Calculated properties

Calculations on BaCa3F8 (barium calcium fluoride) (Pm-3m, no. 221) with HSE06 hybrid DFT yield a theoretical energy gap of 8.58 eV.
With r2SCAN+U, we obtain for Ni1 O8 P2 Sr1 Zn1 (P-1, no. 2) a magnetization M of 0.00 μB per atom.
With r2SCAN meta-GGA, we obtain for Na4Np3TiS8 (sodium neptunium titanium sulfide) (R-3m, no. 166) a cell volume per atom of 22.7 Å³ per atom.
With r2SCAN meta-GGA, we obtain for intermetallic YPdAl3 (Pnma, no. 62) an imaginary part of the interband dielectric function at 3 eV of 16 and an imaginary part of the interband dielectric function at 5 eV of 7.4.
Calculations on orthorhombic Pr2SiO4Te with r2SCAN meta-GGA yield a density of states effective mass for electrons of 1.5 m0, a conduction-band effective DOS at 300 K of 4.5e+19 cm⁻³, an energy offset of the second conduction band from the first of 0.01 eV, a hole mass of 1.1 m0, a valence band DOS mass of 2.5 m0 and a Nv at 300 K of 9.8e+19 cm⁻³.
Calculations on BiZnInF6 (bismuth zinc indium fluoride) (P312, no. 149) with r2SCAN shifted to the HSE06 gap with spin–orbit coupling yield an energy at which direct absorption first reaches 1 per micrometre of 3.70 eV, a theoretical onset–gap separation (E_onset − E_gap) of 0.12 eV, an energy at which direct absorption first reaches 10 per micrometre of 3.87 eV, an α_dir(589 nm) of 0.00 per μm and an ideal PCE at 0.5 μm absorber thickness (direct transitions only) of 0.5 %.
With r2SCAN meta-GGA, we obtain for intermetallic Sr2Pt3AuGa4 (P-4m2, no. 115) a Vzz(Sr) of 1.41 ×10²¹ V/m², a η of the EFG at Sr of 0.39, a Sr quadrupolar coupling constant CQ (absolute value) of 10.4 MHz and a maximum strontium nuclear quadrupole resonance (NQR) frequency of 1.71 MHz.
With r2SCAN meta-GGA, we obtain for SrCuScS3 (strontium copper scandium sulfide) (Cmcm, no. 63) a Cu 3d electron count per atom (filled states) of 9.7, an occupied Cu 3d band centre relative to the VBM of -2.19 eV, a Sc 3d electron count per atom (filled states) of 1.7, a S 3p electron count per atom (filled states) of 5.0 and an occupied S 3p band centre relative to the VBM of -3.22 eV.
Calculations on K2TiSe3 (C2/c) with r2SCAN+rVV10 yield a closest Ti–Se contact distance of 2.33 Å and a closest K–Se contact distance of 3.24 Å.
Calculations on Sc5In2Te2 (Cmce) with r2SCAN meta-GGA yield a formation energy of -0.87 eV/atom.
With r2SCAN+rVV10, we obtain for Ba2 Hf1 S3 Se1 (Immm, no. 71) a Ba 5p electron count per atom (filled states) of 6.0, an occupied Ba 5p band centre relative to the VBM of -12.37 eV, a Hf 5d electron count per atom (filled states) of 2.8, a Se 4p electron count per atom (filled states) of 4.9, an occupied Se 4p band centre relative to the VBM of -2.30 eV and a S 3p electron count per atom (filled states) of 5.1.
With r2SCAN meta-GGA, we obtain for intermetallic Er5Au2Bi (I4/mcm, no. 140) a 11 component of the elastic stiffness tensor in Voigt notation of 103 GPa, a 12 component of the elastic stiffness tensor in Voigt notation of 54.1 GPa, a 13 component of the elastic stiffness tensor in Voigt notation of 54.9 GPa, a 33 component of the elastic stiffness tensor in Voigt notation of 93.9 GPa, a 44 component of the elastic stiffness tensor in Voigt notation of 42.8 GPa and a 66 component of the elastic stiffness tensor in Voigt notation of 17.0 GPa.
With r2SCAN meta-GGA, we obtain for Pd1 S1 Se1 (C2/m, no. 12) a cell volume per atom of 20.6 Å³ per atom.
Calculations on Tl2BaCdF6 (thallium barium cadmium fluoride) (P2_1/c, no. 14) with r2SCAN meta-GGA yield a Vzz(Tl) of 3.63 ×10²¹ V/m², a η of the EFG at Tl of 0.86, a Vzz(Ba) of -14.8 ×10²¹ V/m², a η of the EFG at Ba of 0.28, a Ba quadrupolar coupling constant CQ (absolute value) of 84.6 MHz and a maximum barium nuclear quadrupole resonance (NQR) frequency of 42.8 MHz.
Calculations on intermetallic MnFe5Al6 (Cmmm, no. 65) with r2SCAN meta-GGA yield a d ln M/d ln V of 0.89 and a bulk modulus of 133 GPa.
With r2SCAN meta-GGA, we obtain for TaFeGe (tantalum iron germanide) (Pnma, no. 62) a Ta 5d electron count per atom (filled states) of 4.2, a barycentre of the filled part of the Ta 5d band referenced to the Fermi energy of -2.91 eV, a Fe 3d electron count per atom (filled states) of 6.8, a barycentre of the filled part of the Fe 3d band referenced to the Fermi energy of -2.94 eV, a Ge 4s electron count per atom (filled states) of 1.3 and a barycentre of the filled part of the Ge 4s band referenced to the Fermi energy of -10.33 eV.